Crystal	System	Theory	Remark	Result
low-density non-crystalline InGaZnO4 (mass density 4.75 g/cm³)	Zn atom (bonded to 4 O; to 5 O without the defect; 2.49 Å from the defect) at an O vacancy (charge 0; the missing O was bonded to 2 In, 1 Ga and 1 Zn; nearest metals Ga at 2.0 Å, Zn at 2.5 Å, In at 2.6 Å, In at 2.9 Å and Zn at 3.3 Å)	LAK on r²SCAN geometries	such values missed their lab check; a learned potential made the glass; the sign means little, as η is near 1	electric quadrupole interaction constant C_Q(⁶⁷Zn) 40.0 MHz
a-SiO2 (4.1 OH/nm²)	reaction O-H* + MoCl5 → O-MoCl4* + HCl at a full inhibitor layer of (3-aminopropyl)triethoxysilane (bound by APTES + H* → SiC7H18NO2* + C2H6O; 1.4 per nm²), less one molecule per cell,, 10 Pa gas pressure, 1.45 nm² cell	transition-state theory on optB88-vdW//r²SCAN+rVV10	not checked against measurements; an unconfirmed saddle; one patch of a glass that a learned potential made; the separated products may be too high; the slab has a lower form; with estimated vibrations	log10(net TOF / s⁻¹) at 250 °C, without competing reactions 3.0; log10(net TOF / s⁻¹) at 400 °C, without competing reactions 2.9; log10(net TOF / s⁻¹) at 550 °C, without competing reactions 2.2